Computed values

HfSi(210) surface reaction HfI2* → HfI* + I* (Si-terminated slab, cell edges b < c < a) by harmonic transition-state theory on RPBE//rev-vdW-DF2 → log10 kf(200 °C) in s⁻¹ 2.2, log10 kf(300 °C) in s⁻¹ 4.0, log10 kf(400 °C) in s⁻¹ 5.2, log10 of the reverse rate constant in s⁻¹ at 300 °C, per site at unit coverages 12.2
SiCl(CH3)3* → SiCl(CH3)2* + CH3* on Co(0001) by harmonic transition-state theory on optB88-vdW//rev-vdW-DF2 (remark: the same calculation in rev-vdW-DF2 missed its lab check on barriers; the path may rise further; only an estimate, as no saddle converged; further bonds break past the saddle) → log10 kf(200 °C) in s⁻¹ 0.4, log10 kf(300 °C) in s⁻¹ 2.4, log10 kf(400 °C) in s⁻¹ 3.8, log10 of the reverse rate constant in s⁻¹ at 300 °C, per site at unit coverages -0.6, log10 of the reactive sticking probability at 300 °C -8.2
surface decomposition of CH3Br* to CH3* + Br* on the Si termination of Mo3Si(110) by harmonic transition-state theory on rev-vdW-DF2 (remark: this method missed its lab check on barriers) → log10 kf(200 °C) in s⁻¹ 4.0, log10 kf(300 °C) in s⁻¹ 5.6, log10 kf(400 °C) in s⁻¹ 6.7, log10 of the reverse rate constant in s⁻¹ at 300 °C, per site at unit coverages -5.9, log10 of the reactive sticking probability at 300 °C -4.8
BH2N(CH3)2(a) → BHN(CH3)2(a) + H(a) on the Mo(111) facet by harmonic transition-state theory on RPBE//rev-vdW-DF2 → log10 kf(200 °C) in s⁻¹ 13.0, log10 kf(300 °C) in s⁻¹ 13.1, log10 kf(400 °C) in s⁻¹ 13.1, log10 of the reverse rate constant in s⁻¹ at 300 °C, per site at unit coverages 9.2, log10 of the reactive sticking probability at 300 °C 0.0
CH3CHCHCH2(a) → CH2CHCHCH2(a) + H(a) on the Rh(111) facet by harmonic transition-state theory on r2SCAN+rVV10//rev-vdW-DF2 (remark: the same calculation in rev-vdW-DF2 missed its lab check on barriers; the slab's lower magnetic state isn't used) → log10 kf(200 °C) in s⁻¹ 8.4, log10 kf(300 °C) in s⁻¹ 9.1, log10 kf(400 °C) in s⁻¹ 9.6, log10 of the reverse rate constant in s⁻¹ at 300 °C, per site at unit coverages 6.1
CoCl2* → CoCl* + Cl* on Co/Si-terminated CoSi2(110) by harmonic transition-state theory on optB88-vdW//rev-vdW-DF2 (remark: the same calculation in rev-vdW-DF2 missed its lab check on barriers; it probably has a faster way to split) → log10 kf(200 °C) in s⁻¹ 10.0, log10 kf(300 °C) in s⁻¹ 10.6, log10 kf(400 °C) in s⁻¹ 11.1, log10 of the reverse rate constant in s⁻¹ at 300 °C, per site at unit coverages 4.0, log10 of the reactive sticking probability at 300 °C 0.0
reaction H2O* + O* → 2 OH* on Si-terminated C49-TiSi2(021) (axes a < c < b) by harmonic transition-state theory on rev-vdW-DF2 (remark: this method missed its lab check on barriers) → log10 of the forward rate constant in s⁻¹ at 200 °C, per site at unit coverages 12.3, log10 of the forward rate constant in s⁻¹ at 300 °C, per site at unit coverages 12.2, log10 of the forward rate constant in s⁻¹ at 400 °C, per site at unit coverages 12.1, log10 of the reverse rate constant in s⁻¹ at 300 °C, per site at unit coverages 4.9
the reaction Ru(PhEt)* → Ru(cyclo[C(CHCH3)CHCHCHCHCH])* + H* on Ru(0001), PhEt: ethylbenzene by harmonic transition-state theory on optB88-vdW//rev-vdW-DF2 (remark: the same calculation in rev-vdW-DF2 missed its lab check on barriers) → log10 kf(200 °C) in s⁻¹ 4.7, log10 kf(300 °C) in s⁻¹ 6.1, log10 kf(400 °C) in s⁻¹ 7.1, log10 of the reverse rate constant in s⁻¹ at 300 °C, per site at unit coverages 2.8
the reaction cyclo[CH(SiI2)CHCHCHCH]* → cyclo[CH(SiI)CHCHCHCH]* + I* on Si-terminated tetragonal MoSi2(112) by harmonic transition-state theory on rev-vdW-DF2 (remark: this method missed its lab check on barriers; the surface itself rearranges) → log10 kf(200 °C) in s⁻¹ 7.4, log10 kf(300 °C) in s⁻¹ 8.3, log10 kf(400 °C) in s⁻¹ 8.9, log10 of the reverse rate constant in s⁻¹ at 300 °C, per site at unit coverages 6.0
CH3C(C)NCHC(a) → CH2C(C)NCHC(a) + H(a) on the Ni(111) facet by harmonic transition-state theory on rev-vdW-DF2 (remark: this method missed its lab check on barriers) → log10 kf(200 °C) in s⁻¹ 0.3, log10 kf(300 °C) in s⁻¹ 2.3, log10 kf(400 °C) in s⁻¹ 3.8, log10 of the reverse rate constant in s⁻¹ at 300 °C, per site at unit coverages 7.1
surface decomposition of CHOH* to COH* + H* on the Al termination of RuAl(100) by harmonic transition-state theory on RPBE//rev-vdW-DF2 → log10 kf(200 °C) in s⁻¹ 2.5, log10 kf(300 °C) in s⁻¹ 4.4, log10 kf(400 °C) in s⁻¹ 5.7, log10 of the reverse rate constant in s⁻¹ at 300 °C, per site at unit coverages 7.7
the reaction cyclo[CH2CH2CHCHCH]* → CpH* + H* on Al/Co-terminated CoAl(110) by harmonic transition-state theory on RPBE//rev-vdW-DF2 → log10 kf(200 °C) in s⁻¹ 7.8, log10 kf(300 °C) in s⁻¹ 8.5, log10 kf(400 °C) in s⁻¹ 9.1, log10 of the reverse rate constant in s⁻¹ at 300 °C, per site at unit coverages 3.3
the reaction SiHF3* → SiHF2* + F* on W(110) by harmonic transition-state theory on RPBE//rev-vdW-DF2 (remark: it probably has a faster way to split; the saddle is mainly another motion than the bond's breaking; the reactant is unbound in this method, so this means little) → log10 kf(200 °C) in s⁻¹ 5.1, log10 kf(300 °C) in s⁻¹ 6.3, log10 kf(400 °C) in s⁻¹ 7.1
the reaction Ir(acac)(CO)2* → Ir(CO)2* + acac* on Ir(111) precovered with 1.2 acac per nm², 1.61 nm² cell, acac: acetylacetonate by harmonic transition-state theory on RPBE//rev-vdW-DF2 (remark: the saddle has no imaginary mode on a rigid slab; DFT didn't follow the whole path; may be too fast, as any rise to the separated fragments isn't counted) → log10 kf(200 °C) in s⁻¹ -3.4, log10 kf(300 °C) in s⁻¹ -0.7, log10 kf(400 °C) in s⁻¹ 1.2, log10 of the probability of reaction per impinging gas molecule at 300 °C, provided the layer does not block it -17.1
dissociation of cyclo[CH(SiCl)CHCHCHCH]* into cyclo[CH(Si)CHCHCHCH]* and Cl* on the Ni-terminated (100) slab of δ-Ni2Si (b < a < c) by harmonic transition-state theory on RPBE//rev-vdW-DF2 (remark: no saddle, as the path falls straight to the products) → log10 kf(200 °C) in s⁻¹ 12.1, log10 kf(300 °C) in s⁻¹ 12.1, log10 kf(400 °C) in s⁻¹ 12.1, log10 of the reverse rate constant in s⁻¹ at 300 °C, per site at unit coverages 10.1
MoO(NH3)Cl_ads → MoOCl_ads + NH3_ads on Mo2N(001) (β phase, Mo/N surface termination) by harmonic transition-state theory on rev-vdW-DF2 (remark: this method missed its lab check on barriers) → log10 kf(200 °C) in s⁻¹ 7.1, log10 kf(300 °C) in s⁻¹ 8.2, log10 kf(400 °C) in s⁻¹ 8.9
SiH2CH3* → SiHCH3* + H* step on the Si-terminated IrSi(011) slab (axes b < a < c) by harmonic transition-state theory on rev-vdW-DF2 (remark: this method missed its lab check on barriers; no saddle was found on the path) → log10 kf(200 °C) in s⁻¹ 10.3, log10 kf(300 °C) in s⁻¹ 10.9, log10 kf(400 °C) in s⁻¹ 11.3, log10 of the reverse rate constant in s⁻¹ at 300 °C, per site at unit coverages 8.4
surface reaction NH3* + Cl* ⟶ NH2* + HCl* on the N/Ti-terminated TiN(100) slab by harmonic transition-state theory on RPBE//rev-vdW-DF2 (remark: freeing the products takes more than this barrier; a lower minimum lies just before the saddle; no saddle, and the path may rise further; a reactant or product has no intact minimum) → log10 of the forward rate constant in s⁻¹ at 200 °C, per site at unit coverages -4.6, log10 of the forward rate constant in s⁻¹ at 300 °C, per site at unit coverages -1.3, log10 of the forward rate constant in s⁻¹ at 400 °C, per site at unit coverages 1.0
AlH2Cl* → AlH2* + Cl* on Al/Ni-terminated NiAl(110) by harmonic transition-state theory on rev-vdW-DF2 (remark: this method missed its lab check on barriers; no saddle was found on the path) → log10 kf(200 °C) in s⁻¹ 8.4, log10 kf(300 °C) in s⁻¹ 9.4, log10 kf(400 °C) in s⁻¹ 10.1, log10 of the reverse rate constant in s⁻¹ at 300 °C, per site at unit coverages 13.1, log10 of the reactive sticking probability at 300 °C 0.0
bond cleavage in Ta(NH3)Cl2* yielding Ta(NH3)Cl* + Cl* on ε-TaN(10-11) terminated by N atoms by harmonic transition-state theory on RPBE//rev-vdW-DF2 → log10 kf(200 °C) in s⁻¹ 10.8, log10 kf(300 °C) in s⁻¹ 11.3, log10 kf(400 °C) in s⁻¹ 11.6, log10 of the reverse rate constant in s⁻¹ at 300 °C, per site at unit coverages 7.1
reaction AlCpI* → Al(Cp)* + I* on Al-terminated θ-CuAl2(001) by harmonic transition-state theory on rev-vdW-DF2 (remark: this method missed its lab check on barriers; the saddle has no imaginary mode on a rigid slab) → log10 kf(200 °C) in s⁻¹ 8.2, log10 kf(300 °C) in s⁻¹ 8.6, log10 kf(400 °C) in s⁻¹ 8.9, log10 of the reverse rate constant in s⁻¹ at 300 °C, per site at unit coverages 9.4
the reaction HF* → F* + H* on Al/Rh-terminated RhAl(110) by harmonic transition-state theory on rev-vdW-DF2 (remark: this method missed its lab check on barriers) → log10 kf(200 °C) in s⁻¹ 11.6, log10 kf(300 °C) in s⁻¹ 11.5, log10 kf(400 °C) in s⁻¹ 11.5, log10 of the reverse rate constant in s⁻¹ at 300 °C, per site at unit coverages 2.4, log10 of the reactive sticking probability at 300 °C -0.4
surface decomposition of COH* to CO* + H* on the Si termination of Mo5Si3(110) by harmonic transition-state theory on optB88-vdW//rev-vdW-DF2 (remark: the same calculation in rev-vdW-DF2 missed its lab check on barriers) → log10 kf(200 °C) in s⁻¹ 3.4, log10 kf(300 °C) in s⁻¹ 5.1, log10 kf(400 °C) in s⁻¹ 6.3, log10 of the reverse rate constant in s⁻¹ at 300 °C, per site at unit coverages -3.9
dissociation of SiH2N(C(CH3)(NCH3))(CH3)* into Me-amd* and SiH2* on Si-terminated NiSi2(111), Me-amd: N,N'-dimethylacetamidinate by harmonic transition-state theory on r2SCAN+rVV10//rev-vdW-DF2 (remark: the same calculation in rev-vdW-DF2 missed its lab check on barriers) → log10 kf(200 °C) in s⁻¹ 5.0, log10 kf(300 °C) in s⁻¹ 6.4, log10 kf(400 °C) in s⁻¹ 7.4, log10 of the reverse rate constant in s⁻¹ at 300 °C, per site at unit coverages 6.9